compound	symmetry	case	functional	remark	result
4H-SiC	-	Al_Si-Al_Si, lowest-energy structure taken separately for each charge	DD-r²SCAN	not checked against measurements	relaxation volume in charge state -1 with the Fermi level at the valence band maximum 7.4 Å^3; ΔV_rel (q = -1, EF = EC) 6.9 Å^3; sensitivity of the defect formation energy to biaxial tensile strain in the (001) plane, charge state -1, electron chemical potential at the VBM -123 meV/%; lowest slope of formation energy vs. tensile strain among defect orientations, uniaxial stress along [100], charge -1, Fermi level at the valence band maximum -83 meV/%; upper limit over orientations of the formation energy vs. tensile strain slope, uniaxial stress along [100], charge -1, Fermi energy at the valence band edge 19 meV/%
amorphous phase of In-Ga-Zn-O with 3:2:1 cation stoichiometry	-	Ga atom (with a share of the trapped electrons; neighbours O at 1.88, 1.93 and 2.02 Å; nearest metal Zn at 2.65 Å; 1.6 Å from the defect) at an O vacancy (charge 0; the missing O was bonded to 1 In, 1 Ga and 1 Zn; nearest metals Zn at 1.6 Å, Ga at 1.6 Å, In at 2.2 Å, Ga at 3.2 Å and Ga at 3.7 Å)	r²SCAN ΔSCF	not checked against measurements; a learned potential made the glass	ΔBE(Ga 2p) relative to the Ga mean in the defect-free film -0.46 eV
amorphous phase of In-Ga-Zn-O with 1:3:6 cation stoichiometry	-	O atom (of a hydroxyl; neighbours Zn at 1.98 Å (which has 4 O), Zn at 2.15 Å (5 O), In at 2.33 Å (6 O); H at 0.983 Å; 0.98 Å from the defect) at interstitial H (charge +1; as a hydroxyl; nearest metals Zn at 2.4 Å, Zn at 2.4 Å, Zn at 2.5 Å, In at 2.8 Å and Ga at 2.8 Å)	HSE06 ΔSCF on r²SCAN geometries	a learned potential made the glass; includes a lasting rearrangement of the glass; without the cell's charged background, about 0.2 eV higher per unit of positive charge	ΔBE(O 1s) relative to the O mean in the defect-free film 1.33 eV
H₂O₂ adsorbed on the clean Pd(111) surface	-	coverage 0.95 × 10¹⁴ cm⁻², molecular state	rev-vdW-DF2	at best metastable, as a reacted form is lower in r2SCAN+rVV10	shortest adsorbate–surface O–Pd distance 2.32 angstrom
Nb4N3	I4/mmm	F trapped at a vacancy of N, the lowest of the inequivalent N sites, F next to 6 Nb, including the vacancy's formation, F taken from HF with release of H2, removed N referred to the pure element	r²SCAN+rVV10 on rescaled r²SCAN geometries	not checked against measurements	dissolution energy neglecting zero-point vibrations 3.28 eV; heat of solution with the ZPE correction calculated in r2SCAN 3.22 eV
splitting of surface-bound H₂O into surface-bound OH and one H adatom on Mo(110) with C6H5C2H5 preadsorbed at an areal density of 1.7 nm⁻²	-	1.75 nm² cell, PhEt: ethylbenzene	rev-vdW-DF2	this method missed its lab check on clean surfaces' barriers; the search may have missed a lower arrangement of the layer; the clean surface's cell may differ in width	coverage-induced shift of the transition-state energy from its clean-surface value, both relative to the gas phase 0.23 eV
SiH2I2 adsorbed on Si-terminated TaSi2(10-12) precovered with 7.9 CH3 per nm²	-	1.53 nm² cell	RPBE//rev-vdW-DF2	the same calculation in rev-vdW-DF2 missed its lab check on clean surfaces; the surface itself rearranges; an adsorbed state may be short-lived; it may split as it lands; the layer has a lower arrangement that the search missed	adsorption energy E_ads (negative = bound) 0.29 eV
WSi₂	I4/mmm, No. 139	Heᵢ, lowest-energy site, He coordinated by 4 Si, relative to He gas	r²SCAN+rVV10 on rescaled r²SCAN geometries	not checked against measurements	dissolution energy neglecting zero-point vibrations 5.83 eV; heat of solution with the ZPE correction calculated in r2SCAN 5.98 eV
SiH3Cl adsorbed on Si-terminated NbSi2(10-12) precovered with 13.7 Si per nm²	-	1.53 nm² cell	r²SCAN+rVV10//rev-vdW-DF2	the same calculation in rev-vdW-DF2 missed its lab check on clean surfaces; an adsorbed state may be short-lived; the layer has a lower arrangement that the search missed; it binds differently on the clean surface	E_ads − E_ads(clean surface), positive if weaker 0.65 eV
amorphous Ga-Zn mixed oxide with a molar Ga-to-Zn ratio of 1:5	-	O atom (bonded to 2 Ga and 2 Zn; 2.67 Å from the defect) at an O vacancy holding one H (charge -1; as H on metal; the missing O was bonded to 1 Ga and 3 Zn; nearest metals Ga at 1.6 Å, Zn at 1.7 Å, Zn at 2.1 Å, Zn at 2.2 Å and Zn at 3.0 Å)	r2SCAN meta-GGA	not checked against measurements; a learned potential made the glass; it may ionize in a larger cell; metals trap two of the electrons, and in HSE06 such forms are almost never as stable as charge +1; without the cell's charged background, about 0.2 eV higher per unit of positive charge; with the core hole its sign may differ	initial-state contribution to the O 1s binding energy shift from the average over O atoms in the defect-free film 0.65 eV; initial-state O 1s core-level binding energy shift relative to the same atom in the defect-free structure -0.12 eV
2H-MoTe₂ (P63/mmc) containing 1.6×10²¹ cm⁻³ substitutional S_Te defects (6.25% of Te sites)	-	bulk layered material, ordered neutral dopants, lattice constants fixed at pristine r2SCAN+rVV10 values, SOC neglected	LAK on r²SCAN+rVV10 geometries	not checked against measurements	doped-to-undoped conduction band velocity ratio at the filling level for one electron per dopant, corrected for supercell band folding 0.96; retained spectral weight (unfolded conduction band, at the level for 1 electron/dopant) 71 %; S contribution to the conduction band at the energy reached by filling it with one electron per dopant 0.8 %; CB weight on replaced host atom (undoped, at EF for n = N_dopant) 1.0 %
Cl-covered GaN(0001) having three Cl atoms for each four uppermost Ga	-	top Ga atom (originally bonded to 3 N and 2 Cl) carrying 2 OiPr (the surface has 2 Cl fewer), 1.05 nm² surface cell	r²SCAN+rVV10	a state may be metastable; the polar slab has an unscreened field	Bader charge q of the gallium atom 1.76 e; overall QTAIM (Bader) charge of the ligands -1.27 e; distance the Ga atom is displaced outwards 0.10 angstrom; shortest gallium–surface bond length 1.94 angstrom; number of surface bonds retained by the Ga atom 3
zinc blende Si₀.₅Ge₀.₅	-	Cu_Si, ordered-alloy cell, N↑ − N↓ equivalent to 1 μB with defect charge 0 and 0 μB with defect charge -1	DD-r²SCAN	the spin is unsure; a lower electronic state was found; from an extrapolated curve; such values missed their lab check	relaxation energy in charge state 0, from the equilibrium geometry of charge state -1 0.06 eV; mean number of phonons emitted (Huang–Rhys factor) on relaxing in charge state 0 from the charge -1 geometry 6.8
gas-phase conversion of InH₂(CH₃) to InH₃ via protonolysis by H₂ with release of CH₄	-	-	PBE0-D3(BJ)//ωB97X-D3(BJ)	-	molar reaction enthalpy ΔrH at T = 298 K -38.7 kJ/mol
reaction of the H₂F₃⁻ anion with Si(OSiH₃)₂(OH)–OH (model compound for SiO₂) that cleaves the Si–O linkage in water	-	3 added explicit waters, c(etchant) = 1 mol/L, along the associative path	ωB97M-V/SMD//B3LYP-D4	this method missed its lab check; the change with temperature is unreliable	ΔG‡ at 80 °C (maximum rise in G from the reactants or any prior minimum) 57.4 kJ/mol; log10 of the reaction rate per bond in 1/s from the Eyring equation at 80 °C with 1 M etchant 4.4
interstitial Si near the interface of Si4O5N2 on Si(001)	-	0.3 Å deep in a-Si₄O₅N₂ from interface 1, 1 N + 3 Si bonded in charge state +2, 1 O + 2 Si bonded in charge state -2	TASK	one site in one model; one charge is only metastable; includes a wider rearrangement of the stack; the defect moves or rebonds away from this site; not converged with the cell's size; the same calculation in HSE06 missed its lab check	E(+2/+1) − EV, with EV of Si -0.04 eV; E(+2/0) − EV, with EV of Si -0.66 eV; E(+1/0) − EV, with EV of Si -1.27 eV
adsorbate-free Pt (111) facet	-	O atom (in C3NiO3; bonded to C; O-C 1.16 Å; one of 2 alike) of the adsorbed product of the step Ni(CO)4 → Ni(CO)3* + CO*, surface coverage 0.94 nm⁻²	r²SCAN ΔSCF on r²SCAN+rVV10 geometries	not checked against measurements; the program warned about the relaxation's electronic state; the product may have lower forms	O 1s BE shift (after adding the work function of the surface without adsorbates, reference: O attached to C in Ni(CO)₄ vapor) -3.10 eV; O 1s BE shift, initial-state part (adsorbate-free surface WF added, reference: O bonded to C in gas-phase Ni(CO)₄) -0.12 eV; O 1s BE shift due to final-state effects, referenced to O bound to C in Ni(CO)₄ vapor (WF of the adsorbate-free surface added to the BE) -2.98 eV
CH3NHCH2CH2N(CH3)CH3 adsorbed on Al-terminated NiAl(100)	-	-	detailed balance with unit sticking on r²SCAN+rVV10//rev-vdW-DF2	the same calculation in rev-vdW-DF2 missed its lab check on binding energies	lg(k_des/s⁻¹) at T = 200 °C -2.7; lg(k_des/s⁻¹) at T = 300 °C 1.2; lg(k_des/s⁻¹) at T = 400 °C 3.9
CH on Al-terminated θ-CuAl₂(001) with 5.5 preadsorbed N atoms per nm²	-	surface cell area 1.46 nm²	optB88-vdW//rev-vdW-DF2	the same calculation in rev-vdW-DF2 missed its lab check on clean surfaces; the surface itself rearranges	ΔE_form (ref. CH₄(g) and H₂(g)) 0.27 eV; E_ads − E_ads(clean surface), positive if weaker -0.36 eV
alpha-quartz SiO2	P3221	Sn on Si's site next to interstitial O, in its lowest form at each charge	DD-r²SCAN	the supercell may bias an open shell's anisotropy; not checked against measurements	lowest principal value of the elastic dipole tensor for q = +2, EF = E_VBM (positive = expansive) -1.5 eV; intermediate principal value of the elastic dipole tensor (positive = expansive) for charge state +2, Fermi level at the VBM 5.5 eV; P1 in the +2 charge state for EF = Ev (elastic dipole principal values ordered P1 ≥ P2 ≥ P3, positive for dilatation of the crystal) 8.5 eV
bare bixbyite In2O3(111)	-	recoil ejection of O from the surface, 7.58 eV O recoil perpendicular to and away from the surface, site 1.36 Å below the outermost atom, 4 O–In surface bonds, cell area 1.78 nm², 0 K, one run	r²SCAN molecular dynamics	-	instantaneous restoring force experienced by O at time 64.09 fs 0.53 eV/Å; instantaneous restoring force experienced by O at time 81.71 fs 0.26 eV/Å
thermal ALD of Ni on the (111) surface of Ni with alternating Ni(Me-amd)2 and CH₃CH(CH₃)OH pulses, precursor first	-	doses: 10 Pa for 2 s then 100 Pa for 10 s, with 5 s purges, Me-amd: N,N'-dimethylacetamidinate	a mean-field microkinetic model on r²SCAN+rVV10//rev-vdW-DF2 (worse than guessing on published processes)	this model missed its lab check; the model has no sink for the precursor's carbon, so any that stays limits growth; no growth of Ni, with solid C favoured; that may be false, as this functional puts deposition too far uphill	net Ni atom uptake per ALD cycle at 100 °C 0.00 atoms/nm²; net Ni atom uptake per ALD cycle at 200 °C 0.00 atoms/nm²; net Ni atom uptake per ALD cycle at 300 °C 0.00 atoms/nm²; net Ni atom uptake per ALD cycle at 400 °C 0.00 atoms/nm²
RuSi	Pm-3m	Li migration by the vacancy mechanism, on Si's site, paired with a vacancy of Si	r2SCAN meta-GGA	this method missed its lab check; may not be converged with the cell's size	diffusion activation energy at constant vacancy concentration 2.72 eV
cubic Y2O3	Ia-3	Al on Y's site next to N on O's site, charge +2, C1 symmetry, local vibrational mode: the 5th highest of 5	r2SCAN meta-GGA	may lie within the host's longitudinal optical band	kinetic energy distribution (KED) fraction for the more strongly contributing of 2 O atoms located 1.81 Å from the defect Al 0.44; mode kinetic energy fraction on O at 1.78 Å from the defect's Al 0.17; fraction of the mode's kinetic energy localized on the defect's Al atom 0.08; fraction of the mode's kinetic energy localized on the defect's N atom 0.08; kinetic energy distribution (KED) fraction for the more weakly contributing of 2 O atoms located 1.81 Å from the defect Al 0.04
2H-AlN	-	Li_Al-Ga_Al, charge +1, spin 3/2, about Cs symmetry, nucleus: Ga with 4 N at 1.92 to 1.96 Å, part of the defect, 3.8 Å from the atom with the most spin	HSE06 hybrid DFT	the isotropic part lacks core polarization	gallium-69 contact hyperfine constant -32.3 MHz; anisotropic part (A∥ − a_iso)/2 of the ⁶⁹Ga hyperfine interaction 1.54 MHz
Tl-substituted GaAs (F-43m, Ga-site dopant fraction 6.25%, dopant concentration 1.4×10²¹ cm⁻³)	-	periodically doped with neutral impurities, r2SCAN cell parameters from before doping, excluding SOC	HSE06 on r²SCAN geometries	not checked against measurements	M_rms·V_cell for dopant scattering of electrons (q = 1.11 Å⁻¹, states 0.41 eV from Ec) 23 eV Å³
SiO₂ on the {0001} faces of 4H-SiC	-	C atom (bonded to 4 Si at 1.79 to 1.86 Å; 2.5 Å from the defect's centre; 1.6 Å into the 4H-SiC from the interface at the Si face (0001) of 4H-SiC) at a C dangling bond (backed by three Si, a C adatom over a second-layer C) with N in place of the C (charge -1; spin moment 1 μB; 0.3 Å into the amorphous SiO2 from the interface at the Si face (0001) of 4H-SiC) in a stack	r²SCAN ΔSCF on HSE06 geometries	atoms' shifts narrowly missed their lab check; one small model of the interface; the mean of any spin-split line; its carriers may lie in a trap of the stack's own; atoms move off their sites	shift in the carbon 1s core-electron binding energy from its mean inside the pristine 4H-SiC -1.24 eV
SiFCH3 adsorbed on Mo/Si-terminated tetragonal MoSi2(110)	-	-	rev-vdW-DF2	-	shortest Si-Mo distance (adsorbate Si, surface Mo) 2.40 angstrom; length of the C–H bond in the adsorbed state 1.10 angstrom; length of the C–Si bond in the adsorbed state 1.88 angstrom; length of the Si–F bond in the adsorbed state 1.64 angstrom
the reaction Al(hfac)* → Al* + hfac* on Cu(111)	-	hfac: hexafluoroacetylacetonate	r²SCAN+rVV10//rev-vdW-DF2	this method puts whole depositions too far uphill	reaction energy with each species adsorbed separately 1.99 eV
a shorted capacitor of polar (Pca21) HfO2 (111) between Ru(0001) electrodes	-	6 cation planes thick, hcp Ru strained to fit the film, abrupt single-domain model, polarization counted from cubic fluorite, with 1/2 N added for each outermost cation at its top interface, polarized away from the top interface	r²SCAN+rVV10	not checked against measurements	change in electron barrier height at the top interface relative to the stoichiometric interface 0.37 eV
gaseous NbF5(SMe2)	-	name: (dimethyl sulfide)pentafluoroniobium	G0W0@ωB97X-D3(BJ)//ωB97X-D3(BJ)	not checked against measurements	electron binding energy of occupied level 13, numbered downward from the highest with degenerate levels taken together 16.7 eV; electron binding energy of occupied level 14, numbered downward from the highest with degenerate levels taken together 17.2 eV; electron binding energy of occupied level 15, numbered downward from the highest with degenerate levels taken together 17.3 eV; electron binding energy of occupied level 16, numbered downward from the highest with degenerate levels taken together 20.8 eV; electron binding energy of occupied level 17, numbered downward from the highest with degenerate levels taken together 23.9 eV; electron binding energy of occupied level 18, numbered downward from the highest with degenerate levels taken together 26.3 eV
MgO	Fm-3m	Rh on Mg's site, net spin 0 μB at charge +1 and 1 μB at charge 0	r2SCAN meta-GGA	such barriers missed their lab check, and real ones can be far lower	ΔEb for e⁻ capture (Marcus), initial charge state +1 0.21 eV; hole capture barrier Eb (classical, CCD, initial charge state q = 0) 0.53 eV; Marcus barrier height for hole trapping at the defect with charge 0 0.39 eV